First-principles data

Cr4GeC2As in P-6m2 by r2SCAN → second-order elastic constant C<sub>11</sub> 263 GPa, second-order elastic constant C<sub>12</sub> 100 GPa, second-order elastic constant C<sub>13</sub> 70.5 GPa